Simulation summary

With r2SCAN, we obtain for Ti4WIr3 (I4/mmm, No. 139) a temperature coefficient of resistivity at 300 K of 0.36 % per K, an electrical resistivity at 77 K of 5.4 μΩ·cm, a resistivity of a 8 nm nanowire along the most favorable of the three axes at 300 K of 42 μΩ·cm, an electronic mean free path λ at T = 300 K weighted by contribution to the current of 5.1 nm, a transport relaxation time τ_tr (Drude model, 300 K) of 9.6 fs and an electronic thermal conductivity from the Wiedemann–Franz law at 300 K of 22 W/m-K.

Calculations on AgZnF3 (R-3c, No. 167) with r2SCAN yield an energy above hull (E_hull) of 0.0 meV per atom, a cohesive energy per atom of 3.42 eV atom⁻¹ and a mass per unit volume of 6.16 g/cm3.

With r²SCAN+rVV10, we obtain for ZrGeSeS3 (Cmc21) (at 600 K) a lattice thermal conductivity along the a axis within a single 100 nm grain of 7.8 W/m-K, a grain-interior phonon thermal conductivity parallel to b at 100 nm grain size of 0.46 W/m-K and a lattice thermal conductivity along the c axis within a single 100 nm grain of 1.9 W/m-K.

With r2SCAN, we obtain for Cs3GdSb2O6 (P-3m1, No. 164) (at 300 K) a cubic anharmonic force as a percentage of the harmonic force at classical thermal displacements of 21, a percentage contribution of four-phonon processes to the scattering of heat-carrying phonons of 11 and an off-diagonal contribution to lattice thermal conductivity in percent of 6.

Calculations on MgSnN2 (magnesium tin nitride) (I-42d, No. 122) with r²SCAN + SOC yield an intrinsic Seebeck coefficient along the a axis at 900 K of -610 uV/K and an intrinsic c-axis thermopower at 900 K of -597 uV/K.

With r2SCAN, we obtain for Heusler ScPd2Sn (Fm-3m) a per-axis rms displacement of Sc atoms from equilibrium at 298 K of 0.088 Å, a per-axis rms displacement of Pd atoms from equilibrium at 298 K of 0.122 Å and a per-axis rms displacement of Sn atoms from equilibrium at 298 K of 0.090 Å.

With r²SCAN and r²SCAN+rVV10, we obtain for BaGa2Te2S2 (Cccm, No. 66) a static ε_r of 10.6.

With r²SCAN + SOC, we obtain for hole transport in trirutile zinc tantalate a thermoelectric power (TEP) at 300 K with doping of 1e+18 per cubic centimetre of 584 uV/K, a thermoelectric power (TEP) at 300 K with doping of 1e+19 per cubic centimetre of 387 uV/K, a thermoelectric power (TEP) at 300 K with doping of 1e+20 per cubic centimetre of 200 uV/K and a thermoelectric power (TEP) at 300 K with doping of 1e+21 per cubic centimetre of 80 uV/K.

With r²SCAN + SOC, we obtain for electrons in MoO3 (Cmcm) a thermoelectric power (TEP) at 600 K with doping of 1e+18 per cubic centimetre of -677 uV/K, a thermoelectric power (TEP) at 600 K with doping of 1e+19 per cubic centimetre of -479 uV/K, a thermoelectric power (TEP) at 600 K with doping of 1e+20 per cubic centimetre of -284 uV/K and a thermoelectric power (TEP) at 600 K with doping of 1e+21 per cubic centimetre of -101 uV/K.

Calculations on hole transport in monoclinic silver carbonate with r²SCAN + SOC (remark: The undoped crystal's own electrons and holes change the coefficient by 10 μV/K or more up to 10¹⁸ per cm³ at 600 K and up to 10¹⁹ at 900 K, and the second set's often at heavier doping and lower temperature too. Those values hang on the gap, and on giving electrons and holes the same relaxation time. r2SCAN usually makes a gap too narrow. HSE06 gives these bands a gap of 1.87 eV) yield a maximum power factor divided by relaxation time at 300 K of 19 ×10¹⁰ W/(m K² s), a maximum power factor divided by relaxation time at 600 K of 40 ×10¹⁰ W/(m K² s) and a maximum power factor divided by relaxation time at 900 K of 58 ×10¹⁰ W/(m K² s).

Calculations on KMnSb (P4/nmm, No. 129) (at 300 K) with r²SCAN+rVV10 yield a median mean free path of heat carriers of 30 nm, a thermal-conductivity-weighted median phonon group velocity of 1.8 km/s and a median lifetime of heat-carrying phonons of 14 ps.

Calculations on half-Heusler TiCoAs with r2SCAN (remark: signs depend on the cell's orientation) yield an electro-optic coefficient r41 of -1.13 pm/V.

Calculations on MnPd3O8 (R-3m, No. 166) (at 600 K) with r2SCAN yield a lattice thermal conductivity of 28 W/m-K, an isotope-pure lattice thermal conductivity (LTC) of 29 W/m-K, a lattice contribution to the thermal conductivity with 100 nm grains of 16 W/m-K, a thermal diffusivity due to phonons of 9.3 mm²/s, a C_V/V of 3.02 MJ/(m³ K) and a C_v-weighted anharmonic phonon linewidth as % of frequency of 0.64.

Calculations on Pd2SnO6 (C2/m, No. 12) with r²SCAN and r²SCAN+rVV10 yield a static ε_r of 11.7.

Calculations on Zn2MnPd2O8 (C2/m) (at 300 K) with r2SCAN yield a lattice thermal conductivity of 12 W/m-K, an isotope-pure lattice thermal conductivity (LTC) of 12 W/m-K, a lattice contribution to the thermal conductivity with 100 nm grains of 6.2 W/m-K, a thermal diffusivity due to phonons of 4.2 mm²/s, a C_V/V of 2.82 MJ/(m³ K) and a C_v-weighted anharmonic phonon linewidth as % of frequency of 1.8.

Calculations on Y2(CN2)3 (yttrium carbodiimide) (R-3c, No. 167) with r2SCAN yield a static ε_r of 8.3.